r2SCAN+rVV10 gives a top Co atom (originally bonded to 5 Cl) carrying 2 acac (the surface has 2 Cl fewer) on CoCl2 (10-14) (1.49 nm^2 surface supercell) a Bader atomic charge of Co of 1.34 e, a total ligand charge from Bader analysis of -1.28 e, a displacement of the Co atom toward the vacuum of 0.40 Å, a d_min(Co–surface) of 2.41 Å and a CN of Co to the surface (remaining bonds, excluding ligands) of 3. r2SCAN+rVV10 gives initially bare monoclinic ZrO2(-111), after adsorbing 3.0 HBr per nm² (1.33 nm² cell) (remark: a rebuilt layer, which a real surface needn't reach) a vacuum level offset between the modified and unmodified surfaces (modified minus unmodified), referenced to the bulk-like region of the slab of 0.52 eV. PBEsol ΔSCF on r2SCAN+rVV10 geometries gives a surface Si atom (bonded to 3 Co and 3 Si, and to N of the adsorbate; 0.1 Å below the adsorbate-free surface's top heavy atom) beside intact adsorbed NH2 on bare CoSi2(111), ending in a Si-Co-Si trilayer (coverage 0.91 per nm²) (remark: its lab check passed, but had no case like this) an EB(Si 2p3/2) (EF = 0, calibrated to one experimental line) of 99.64 eV and a Si 2p3/2 binding energy shift relative to the substrate peak of 0.06 eV. RPBE//r2SCAN+rVV10 predicts that the originally adsorbate-free (111) facet of bixbyite In2O3 after an uptake of 0.6 HF per nm² (1.78 nm^2 surface supercell) has a vacuum level offset between the modified and unmodified surfaces (modified minus unmodified), referenced to the bulk-like region of the slab of -0.11 eV. harmonic transition-state theory on RPBE//rev-vdW-DF2 predicts that bond scission in SiHBr3* yielding SiHBr2* + Br* on hexagonal MoSi2(10-11) terminated by Si atoms (remark: the saddle is mainly another motion than the bond's breaking; further bonds break past the saddle) has a reactive sticking coefficient at 300 °C (log10) of -12.0. r2SCAN+rVV10 gives rock-salt MgO with 4 Be for Mg in 16 formula units (one quasi-random cell, (001) film at -1% biaxial strain, space group P1) (remark: not checked against measurements) an effective coordination number of Mg of 5.8, a largest Mg displacement magnitude u_max from ideal positions of 0.24 Å and a largest O displacement magnitude u_max from ideal positions of 0.30 Å. ωB97M-V//r2SCAN+rVV10 predicts that the reaction O-H* + Hf(MeCp)2Me(OMe) → O-Hf(MeCp)2Me* + MeOH (Hf(MeCp)2Me(OMe) = methoxo(methyl)bis(methylcyclopentadienyl)hafnium) at a full inhibitor layer of trimethoxy(propyl)silane (bound by Si(nPr)(OMe)3 + H* → SiC5H13O2* + CH4O; 2.8 per nm²), less one molecule per cell, on OH-terminated amorphous SiO2 (4.1 OH nm⁻²) (simulation cell cross-section 1.45 nm²) (remark: not checked against measurements; one patch of a glass that a learned potential made; the slab has a lower form) has a transition-state energy referenced to the reactants at infinite separation of -0.23 eV, a barrier height measured from the adsorbed state of 0.80 eV, an ETS(inhibited) − ETS(uninhibited), each at its best site of 0.69 eV and an overall reaction energy, separated reactants to separated products of -0.33 eV. PBEsol + Kubo-Greenwood gives randomly distributed C interstitials in Ru (P6_3/mmc, no. 194) (mean over directions with stationary atoms, 3.1 defects for every 100 sites of the host lattice) (remark: not checked against measurements) a ρ_res of 9.7 μΩ·cm and a residual resistivity per unit defect concentration of 3.1 μΩ cm per % of sites.